First-principles data

bare TiN(100) slab, reaction [C2H3O2]* + MoO2Cl2 → Cl* + [C2H3O2]MoO2Cl* at a full inhibitor layer of acetic acid (bound by AcOH → C2H3O2* + ½ H2; 5.6 per nm²), simulation cell cross-section 1.78 nm²; r²SCAN+rVV10 (remark: not checked against measurements; from a constrained structure, not a true saddle); transition-state energy referenced to the reactants at infinite separation: 0.15 eV
shorted SrRuO₃(001)/BaTiO₃(001)/SrRuO₃(001) MFM stack (tetragonal P4mm ferroelectric, RuO₂ electrode termination), 17 cation planes thick, ending in BaO, at -2% biaxial strain, cubic perovskite SrRuO3 strained to fit the film, abrupt single-domain model, at the interface that the polarization points away from; r²SCAN+rVV10 (remark: not checked against measurements); surface density of contacts between the film's O and the electrode's Ru: 6.6 per nm²; smallest interatomic separation between film-side O and electrode-side Ru: 1.97 Å; mean interfacial bond length between film O and electrode Ru: 1.97 Å; surface density of contacts between the film's Ba and the electrode's O: 26.5 per nm²; smallest interatomic separation between film-side Ba and electrode-side O: 2.91 Å; mean interfacial bond length between film Ba and electrode O: 2.91 Å
bare Pt(111) slab, reaction Hf(NMe2)4 → Hf(NMe2)3* + NMe2* (Hf(NMe2)4 = tetrakis(dimethylamido)hafnium) at a full inhibitor layer of trimethoxy(propyl)silane (bound by Si(nPr)(OMe)3 → SiC6H15O3* + ½ H2; 1.8 per nm²), simulation cell cross-section 1.67 nm²; optB88-vdW//r²SCAN+rVV10 (remark: not checked against measurements); final-state energy with products adsorbed, relative to reactants at infinite separation: -0.60 eV
aqueous-phase deprotonation [Hf(OH)(H₂O)₇]³⁺ → [Hf(OH)₂(H₂O)₆]²⁺ + H⁺; r²SCAN-D4/SMD//B3LYP-D4 with no outer waters and a literature proton hydration energy (remark: the same calculation in ωB97M-V/SMD missed its lab check; the method's mean absolute error on like measurements is 4.0 log units); pKa value at 25 °C: -1.5